With GW (G₀W₀@r2SCAN), we obtain for a 2D sheet of ordered SnTe0.25S1.75 [P3m1] (number of layers: 2) a calculated electronic band gap of 1.86 eV.